Computed values

cubic TaPt [Pm-3m, No. 221] by HSE06 (remark: doubtful: it includes the strain energy of another functional's geometry) → formation energy -0.3 eV per atom
Sc2In3AlN6 [P3m1], +3.6% biaxial strain in the (0001) plane by HSE06 → lattice constant a 3.301 Å, lattice constant c 15.34 Å, density 6.259 g/cm³, mean distance to the nearest neighbour 2.273 Å, shortest distance from Al to its first shell of neighbours 2.194 Å, longest distance from Al to its first shell of neighbours 2.196 Å
orthorhombic MgHgZn3S5 [Imm2, No. 44], on the lattice of MgHgZn3Se5 by rSCAN → mean electron effective mass 0.17 electron masses
tetragonal MnFe2PdNi2 [P4mm, No. 99] by r2SCAN → bulk modulus 170 GPa
triclinic V2MoSe6 [P-1, No. 2], C2/m order by BEEF-vdW → density of states within about 0.4 eV of the Fermi level 0.463 states/eV per atom
B2 PdAl [Pm-3m], on the lattice of PdGa by r2SCAN → elastic constant C44 82.55 GPa, Poisson's ratio (Hill average) 0.342, longitudinal speed of sound in a polycrystal 5.415 km/s, transverse speed of sound in a polycrystal 2.655 km/s, elastic Debye temperature 363.4 K
Sr2SnTe3 [P-3m1] by MVS → mean electron effective mass 0.40 electron masses
tetragonal SrSnO3 [I4/mcm, No. 140], at 1.5 GPa by HSE06 → change in volume -0.903 %